{"formula": "C49 HfGe2", "xc": "BEEF-vdW", "near-Fermi-level density of states (DOS, window half-width ≈ 0.2 eV) [states/eV per atom]": 0.293}
{"formula": "Cd3Zn3TeS3Se2", "sg": "Cm", "xc": "Stillinger-Weber (force field)", "modulus of rigidity (Hill average) [GPa]": 35.30, "VRH Young's modulus [GPa]": 90.37, "maximum zone-centre phonon frequency ω_max of the modelled cell [cm⁻¹]": 424.8, "excess enthalpy over a mechanical mixture of Cm Cd3Zn3S4Se2 and Cm Cd3Zn3Te4Se2 [meV atom⁻¹]": 6.572, "ν_H": 0.280, "longitudinal sound speed in the polycrystalline material [km s⁻¹]": 4.748}
{"formula": "BaCa2La3Ge3Sn3", "sg": "No. 5", "xc": "r2SCAN meta-GGA", "near-Fermi-level density of states (DOS, window half-width ≈ 0.4 eV) [states/eV per atom]": 0.624, "excess enthalpy over a mechanical mixture of Amm2 CaLaGeSn and Amm2 BaLaGeSn [meV atom⁻¹]": 13.97}
{"formula": "YScAgCu", "case": "(110) slab, about 10 Å thick", "xc": "DFT (PBEsol)", "WF [eV]": 3.38}
{"formula": "LiBeN", "sg": "P21/c", "case": "(001) surface, 11.8 Å film", "xc": "r²SCAN+D3(BJ)-ATM", "calculated smallest direct gap [eV]": 2.223}
{"formula": "Ti3Co2Al3", "sg": "P-62m", "case": "(10-10) surface, 5.8 Å film", "xc": "WC", "remark": "doubtful: it includes the strain energy of another functional's geometry", "surface energy σ [J/m²]": 2.64}
{"formula": "YSc3In3N7", "sg": "Cm", "case": "neutral Y-on-Sc antisite (site 2 of 3), 42-atom cell, from the pure elements", "xc": "r²SCAN+D3(BJ)-ATM", "defect formation enthalpy ΔH_f [eV]": 0.44}
{"formula": "Pb2FeTaO6 (1 0 0) surface", "sg": "No. 87", "case": "11.2 Å film", "xc": "r2SCAN meta-GGA", "remark": "not the ground state", "electron affinity (EA) [eV]": 4.42}
{"formula": "BaPdNiGa", "sg": "R3m", "case": "Zn substituting for Pd, 1 in 8", "xc": "r2SCAN meta-GGA", "near-Fermi-level density of states (DOS, window half-width ≈ 0.4 eV) [states/eV per atom]": 0.537}
{"formula": "Au2Zn2Al (1 1 0) surface", "sg": "No. 36", "case": "12.5 Å film", "xc": "DFT (PBEsol)", "remark": "doubtful: the cells may differ in a second way, such as a distortion that only some of them made, so their differences needn't come from the stated change", "WF [eV]": 4.52}
{"formula": "TaNb4Si3", "sg": "No. 15", "case": "neutral Ta on the Nb site (Ta(Nb)), 32-atom cell", "xc": "r²SCAN+SOC", "near-Fermi-level density of states (DOS, window half-width ≈ 0.4 eV) [states/eV per atom]": 0.504}
{"formula": "Mg3Ru (1 0 0) surface", "sg": "No. 139", "case": "10.2 Å film", "xc": "r²SCAN+SOC", "remark": "doubtful: the cell's symmetry or starting geometry may have kept it from a lower structure", "WF [eV]": 3.77}